DFT results

Crystal  Symmetry  System  Method  Remark  Result
corundum (alumina)  -  H–Zn complex (H$_{\mathrm{i}}$–Zn$_{\mathrm{Al}}$), energetically preferred configuration in each charge state  HSE06  the supercell may bias an open shell's anisotropy; not checked against measurements  algebraically smallest eigenvalue of P$_{ij}$, the elastic dipole tensor, in the +1 charge state with E$_{F}$ at the valence-band edge (positive if the crystal expands) 9.1 eV; second-largest principal value of the elastic dipole tensor P$_{ij}$ at q = +1 with the Fermi level at the valence band edge (positive sign for expansion) 15.0 eV; maximum eigenvalue of the elastic dipole tensor P$_{ij}$ for q = +1 and E$_{F}$ = E$_{VBM}$ (positive = expansive) 18.0 eV
Ru(0001) covered by a quarter monolayer of hcp-hollow O in a (2×2) structure  -  band of the Ru-C stretch of CH3 bonded to Ru (one mode per cell) at the reacting site after the step Pt(MeCp)Me3 → Pt(MeCp)Me2* + Me*, computational cell 1.0 nm² in area  r2SCAN+rVV10  not checked against measurements; the product may have lower forms  absolute IR intensity A per cell (E-field perpendicular to the surface) 0.6 km/mol
amorphous In-Ga-O with In:Ga = 3:1  -  Ga atom (bonded to 6 O at 1.92 to 2.05 Å), no defects, quench #6  r2SCAN with semicore states  such values missed their lab check; a learned potential made the glass  ⁷¹Ga quadrupolar coupling constant C_Q 12.8 MHz
amorphous InGaZnO_x (In/Ga/Zn molar ratio 1/1/2)  -  O atom (bonded to 1 In, 1 Ga and 2 Zn at 1.79 to 2.39 Å), no defects, quench #7  LAK on r2SCAN geometries  such values missed their lab check; a learned potential made the glass  oxygen-17 quadrupolar coupling C_Q 2.91 MHz
subsurface Cl migration toward the (100) surface of Cu  -  θ = 1.7 Cl atoms nm⁻², segregation from the preferred site 2.15–4.3 Å deep to the preferred surface site  r2SCAN+rVV10 on rescaled rev-vdW-DF2 geometries  not checked against measurements; metastable, as a structure with a displaced host atom lies over 1 eV lower; a lower route may have been missed; the saddle leads to a state with a displaced host atom  overall activation energy (no ZPE) 0.10 eV
amorphous Ga-Zn-O with Ga:Zn = 5:1  -  Ga atom (with a share of the trapped electrons; neighbours O at 1.84, 1.87 and 1.98 Å; nearest metal Ga at 2.43 Å; 1.54 Å from the defect) at an O vacancy holding one H (charge -1; as H on metal; the missing O was bonded to 3 Ga; nearest metals Ga at 1.5 Å, Ga at 1.5 Å, Ga at 1.8 Å, Ga at 3.3 Å and Ga at 3.5 Å)  r2SCAN  not checked against measurements; a learned potential made the glass; metals trap two of the electrons; without the cell's charged background, about 0.2 eV higher per unit of positive charge; with the core hole its sign may differ  initial-state gallium 1s core-electron binding energy minus its mean value in the film without defects 0.07 eV; Ga 1s BE shift (initial state only, same atom, defective minus pristine) -0.18 eV
gallium arsenide  -  vacancy–Si complex (V$_{\mathrm{As}}$–Si$_{\mathrm{As}}$), charge -1, spin 1/2, about C1 symmetry, nucleus: Ga with 3 As at 2.50 to 2.62 Å and 1 Ga at 2.90 Å, 3.58 Å from the atom with the most spin  r2SCAN on HSE06 geometries  this charge is never the stable one; rough, as it's sensitive to the k-mesh; the isotropic part lacks core polarization; in a test radical the isotropic part was over 25% off the all-electron value  ⁶⁹Ga isotropic hyperfine coupling 236 MHz; ⁶⁹Ga anisotropic hyperfine parameter b (A∥ = a + 2b) 9.12 MHz
MgO  Fm-3m  As on Mg's site, neutral, 1 unpaired electron  r2SCAN  -  As-O bond length (4 nearest O atoms) 2.17 Å; harmonic arsenic–oxygen stretch constant for the 4 closest oxygen atoms 1.6 eV/Å²; 5th to 6th shortest As–O interatomic distance 2.41 Å; k$_{stretch}$(As–O) for the 5th–6th nearest O 3.7 eV/Å²
wet chemical oxidation of the Ge-Si bond in SiGe (cluster model Ge(SiH$_{3}$)$_{2}$(OH)-SiH$_{3}$) by ClO⁻ in water  -  stepwise oxidative pathway, 1 M etchant, 3 added explicit waters  ωB97M-V/C-PCM//B3LYP-D4  this method missed its lab check; the change with temperature is unreliable; only the oxidant's O transfer was searched, and its Cl transfer may be much faster; ωB97M-V's barriers for Ge and SiGe are far above those from measured etch rates  log₁₀(k$_{TST}$/s⁻¹) per bond (80 °C, [etchant] = 1 M) 6.2
(2×1)-reconstructed Si(100) surface with each dimer capped by one OH and one H and all OH on the same side of the row  -  band of the C-C stretch of CH3 bonded to C (mixed with the N-C stretch of CH2 bonded to C and N; the lower in wavenumber of 2 such; one mode per cell) at the reacting site after the step O-H* + Hf(NEtMe)4 → O-Hf(NEtMe)3* + HNEtMe, computational cell 1.2 nm² in area  rev-vdW-DF2  not checked against measurements; the product may have lower forms  absolute IR intensity A per cell (E-field perpendicular to the surface) 11 km/mol
one cesium atom on free-standing monolayer 1H-MoSe$_{2}$ with oxygen in place of one selenium of the upper face  -  -  HSE06+rVV10 on r2SCAN+rVV10 geometries  the same calculation in r2SCAN+rVV10 missed its lab check  binding energy at the most stable site, relative to the free atom (positive = bound) 2.50 eV; transition-state energy for penetration relative to the free atom 6.76 eV; lowest-energy-site energy with respect to an adatom on the pristine monolayer -0.69 eV; saddle-point energy for permeation through the sheet, relative to an adatom on the pristine sheet 8.57 eV
tantalum nitride  P$\bar{6}$2m  Mo dissolved, chemical-potential range limited by precipitation of the pure elements or by vacancies forming spontaneously, without other compounds as competing phases  optB86b-vdW on r2SCAN geometries  not checked against measurements; may not be converged with the cell's size; this route is in doubt  activation energy for interstitial diffusion at equilibrium under Ta-rich conditions, referenced to the most stable site 9.45 eV; activation energy for interstitial diffusion at equilibrium under N-rich conditions, referenced to the most stable site 12.13 eV
aluminum nitride  -  Ga–C complex (Ga$_{\mathrm{Al}}$–C$_{\mathrm{N}}$), energetically preferred configuration in each charge state  DD-r2SCAN  not checked against measurements  algebraically smallest eigenvalue of P$_{ij}$, the elastic dipole tensor, in the -1 charge state with E$_{F}$ at the valence-band edge (positive if the crystal expands) 2.1 eV; second-largest principal value of the elastic dipole tensor P$_{ij}$ at q = -1 with the Fermi level at the valence band edge (positive sign for expansion) 12.4 eV; maximum eigenvalue of the elastic dipole tensor P$_{ij}$ for q = -1 and E$_{F}$ = E$_{VBM}$ (positive = expansive) 12.4 eV
carbon  Fd$\bar{3}$m  substitutional Tc (Tc$_{\mathrm{C}}$), charge 0, spin 1/2, about D2d symmetry, nucleus: C with 4 C at 1.52 to 1.55 Å, 3.92 Å from the atom with the most spin, mean of 4 alike  PBEsol on HSE06 geometries  -  A$_{iso}$(¹³C) 4.19 MHz; anisotropic ¹³C HFC A$_{aniso}$ (A∥ = A$_{iso}$ + 2A_aniso) 0.83 MHz; spin-up minus spin-down electron count in the atom's Voronoi cell 0.005 electrons
transition state for the gas-phase protolysis reaction SiHCl$_{3}$ + PH$_{3}$ → PH$_{2}$SiCl$_{3}$ + H$_{2}$  -  on the singlet potential energy surface  ωB97X-D3(BJ)  -  r_H–H (bond being formed) 1.18 Å; forming H···H Mayer bond order 0.27
intermediate in the aqueous cleavage of the Si-O bond of Si(OH)3-OTi(OH)3 (a cluster model of a silicate of Ti) by water (helped by H3PO4)  -  3 further explicit waters, etchant at 1 mol/L, associative path; at this point: adduct  B3LYP-D4/C-PCM  -  d(Si–O) for the bond to the leaving group 1.789 Å
hydroxylated monoclinic HfO2(-111), with 2.3 terminal OH and 2.3 bridging OH per nm²  -  surface Hf atom (bonded to 6 O, and to N of the adsorbate; 1.8 Å below the adsorbate-free surface's top heavy atom) beside the adsorbed product of the step O-Zr(C5H5)(NMe2)2* + H2O → O-Zr(C5H5)(NMe2)(OH)* + HNMe2 (earlier: ZrCp(NMe2)3 binds at O-H and loses NMe2 as HNMe2), coverage 0.76 per nm²  r2SCAN ΔSCF on r2SCAN+rVV10 geometries  its lab check passed, but had no case like this; the product may have lower forms; less sure for a transition metal in a compound  binding energy offset of the hafnium 4f7/2 photoemission peak from the substrate's own peak 0.02 eV; initial-state contribution to the Hf 4f7/2 core-level shift relative to the substrate peak 0.04 eV; relaxation contribution to the Hf 4f7/2 chemical shift with respect to the substrate peak -0.02 eV
one Ne atom on a free-standing trigonal prismatic (1H) MoSe$_{2}$ monolayer with one top-plane Se atom removed  -  -  HSE06-D3(BJ) on r2SCAN+rVV10 geometries  r2SCAN+rVV10 missed its lab check on the few such cases measured; bonds of the sheet break open; new bonds form within the sheet; partly strain, at r2SCAN+rVV10's lattice constant  energy of the penetration transition state with respect to the free gas 5.88 eV; translocation barrier from the upper-side physisorption well 5.94 eV; activation energy E$_{a}$ from the in-pore minimum to the highest point of the crossing path 4.04 eV
WS$_{2}$ (monolayer)  -  one impact of a neutral 25 eV Ar atom, θ$_{in}$ = 0°, aimed 0.1 Å from the uppermost W atom along a line 1.77 Å and 1.80 Å from top S atoms, surface at 0 K, depth below the host's top atom, negative if above  r2SCAN molecular dynamics  one trajectory, not a mean  projectile depth after 1.2 fs -3.27 Å; projectile depth after 7.1 fs -2.62 Å; projectile depth after 13.1 fs -1.97 Å; projectile depth after 19.4 fs -1.33 Å; projectile depth after 27.1 fs -0.70 Å; projectile depth after 38.6 fs -0.22 Å
bare Rh(111) surface  -  band of the rock of CH3 bonded to Al and Rh (the higher in wavenumber of 2 such; one mode per cell) at the reacting site before the step Cl* + AlMe2* → AlMe2Cl (earlier: AlMe2Cl monomer dissociates at its bond to Cl), computational cell 1.0 nm² in area  PBEsol  such values missed their lab check in r2SCAN+rVV10  harmonic vibrational wavenumber ν̃ 695 cm-1
second transition state for Si–N bond breaking in aqueous SiCN etching by H2O with the aid of H$_{3}$PO$_{4}$ (cluster model SiF$_{3}$-N(CH$_{3}$)SiH$_{3}$)  -  3 further explicit waters, etchant at 1 mol/L, associative path; at this point: 2 H transfers  B3LYP-D4/C-PCM  -  d(Si–N) for the bond to the leaving group 1.789 Å; unsigned wavenumber of the imaginary mode 935 cm-1
slab model of the tetragonal ZrO$_{2}$ (101) surface (P42/nmc, free-standing, 6 cation layers)  -  hkl with respect to a = 3.6 Å, b = 3.6 Å, c = 5.2 Å, bare surfaces, 1 Y on Zr sites and 1 interstitial H per 45 Å² supercell, dopants in the first cation layer  PBEsol on r2SCAN+rVV10 geometries  the same calculation in r2SCAN+rVV10 missed its lab check; the doped film is only metastable with the dopants in the middle  yttrium segregation energy with respect to the slab center (negative values favor segregation) -1.844 eV per Y
bilayer of H-MoSTe (Te-Mo-S from the bottom) on MoSe2 sliding from AbA BcB to AbA CaC stacking  -  sites labeled bottom to top, uppercase for anions and lowercase for cations, strained to the same lattice parameter  HSE06-D3(BJ) on r2SCAN+rVV10 geometries  not checked against measurements  change in the electrostatic potential discontinuity, top-side minus bottom-side vacuum 69.7 mV; switchable out-of-plane polarization P_2D (half the absolute change in dipole per area) 0.309 pC/m
Sc-doped In$_{2}$O$_{3}$ (Ia-3, 4.8×10²⁰ cm⁻³, 1.56% of In sites substituted)  -  uncharged dopants in a regular array, each next to 6 oxygen atoms, r2SCAN lattice as before doping, point symmetry 2 at the dopant, SOC ignored  TASK on r2SCAN geometries  not checked against measurements; another form is close in energy, and other methods may prefer it  number of delocalized host-band carriers per dopant atom 0.00
BiSbTe$_{3}$  P2/m  As at the Te position (As$_{\mathrm{Te}}$), ordered alloy, site 2n, 1 × Sb + 2 × Bi at ⟨d⟩ = 3.04 Å  HSE06  -  nearest-neighbour As–Sb distance, charge state -1 2.73 Å; As dopant offset from the lattice site at q = -1 0.04 Å
Cu diffusion along the coincidence interface of Ru(0001) with two sheets of graphene  -  commensurate 13:16 surface cells, θ = 13.9°, ε(graphene) = -1%, -1%  r2SCAN+rVV10  the same calculation in r2SCAN missed its lab check; an idealized interface  segregation energy relative to the most stable site in bulk Ru (negative = favourable) -1.00 eV
amorphous In-Zn oxide (In:Zn = 1:2)  -  In atom (bonded to 6 O; 2.72 Å from the defect) at interstitial H (charge +1; as a hydroxyl; nearest metals Zn at 2.3 Å, Zn at 2.4 Å, In at 2.5 Å, Zn at 2.5 Å and Zn at 2.6 Å)  r2SCAN  not checked against measurements; a learned potential made the glass; without the cell's charged background, about 0.2 eV higher per unit of positive charge; with the core hole its sign may differ  initial-state indium 1s core-electron binding energy minus its mean value in the film without defects -0.29 eV; In 1s BE shift (initial state only, same atom, defective minus pristine) 0.02 eV
silicon (amorphous, hydrogenated, 10 at.% H, cell formula H$_{12}$Si$_{108}$)  -  reaction Si-H + H2S → Si-SH + H2 of one molecule with one Si-H bond, d(Si–H) = 1.5 Å, site selected for a low-lying TS, Si attacked (1 H + 3 Si), H leaving (bonded to 1 Si)  r2SCAN on r2SCAN+rVV10 geometries  not checked against measurements; a learned potential made the glass; other bonds change too; some cells of the glass have a lower form  initial-state energy (molecule next to the bond) referenced to the free gas and the bare glass 0.03 eV
cubic yttrium oxide  -  Bi at the Y position (Bi$_{\mathrm{Y}}$), Y site, CN = 6 (O), d$_{avg}$ = 2.28 Å, M = 1 μB (q = -1), 0 μB (q = -2), metastable at q = -1  HSE06  one charge is never the lowest (negative U)  mass-weighted atomic displacement between the relaxed -1 and -2 charge states 4.29 amu^½ Å; largest shift in atomic position between the relaxed -1 and -2 charge states 0.27 Å
tantalum disilicide  P6$_{2}$22  Fe at the Ta position (Fe$_{\mathrm{Ta}}$)  RPBE on r2SCAN geometries  -  μ(Fe) 1.12 Bohr magnetons
amorphous In-Zn oxide (In:Zn = 1:1)  -  O vacancy holding one H (charge 0; as H on metal; the missing O was bonded to 1 In and 2 Zn; nearest metals Zn at 1.6 Å, In at 2.1 Å, Zn at 2.3 Å, In at 2.9 Å and Zn at 3.4 Å)  r2SCAN  not checked against measurements; a learned potential made the glass; this form is never the stable one in HSE06  rms width of the whole ESR spectrum from In, Ga and H hyperfine coupling 280.6 mT; square root of the second central moment of the full EPR spectrum due to In, Ga and H hyperfine interactions without the nucleus contributing most 23.3 mT; participation ratio (PR) of the spin density as a fraction of a roughly 160-atom cell 0.053
aluminum arsenide  -  Si–Be complex (Si$_{\mathrm{Al}}$–Be$_{\mathrm{Al}}$), Cs geometry, charge q = 0  HSE06 at r2SCAN's lattice  -  Be–As separation averaged over 4 neighbours of the defect's beryllium atom (64-site supercell, single-k-point sampling) 2.312 Å; Si–As separation averaged over 4 neighbours of the defect's silicon atom (64-site supercell, single-k-point sampling) 2.401 Å